Calculated properties

With DD-RSH-CAM, we obtain for a Si-for-Ga substitution in luzonite-type Ga₃AlAs₄ (ordered phase of the alloy) a shortest Si–As bond length, q = +1 of 2.38 Å, a silicon displacement from the lattice site in the +1 charge state of 0.01 Å, a shortest Si–As bond length, q = 0 of 2.39 Å and a silicon displacement from the lattice site in the 0 charge state of 0.03 Å. With HSE06, we obtain for Si on Al's site in InAl3As4 (P-43m) (an ordered alloy) a shortest Si–As bond length, q = +1 of 2.40 Å, a silicon displacement from the lattice site in the +1 charge state of 0.01 Å, a shortest Si–As bond length, q = -1 of 2.40 Å and a silicon displacement from the lattice site in the -1 charge state of 1.41 Å.